Simulation summary

* baddeleyite-type HfO2, Fe interstitial, charge +3, spin 3/2, about Ci symmetry, nucleus: Hf with 7 O at 2.03 to 2.23 Å, 3.01 Å from the atom with the most spin, mean of 2 alike: r2SCAN on HSE06 geometries (remark: hardly checked against measurements for such a metal; the isotropic part lacks core polarization) isotropic ¹⁷⁷Hf hyperfine coupling a 4.84 MHz, axial ¹⁷⁷Hf hyperfine coupling b (A∥ = a + 2b) 0.41 MHz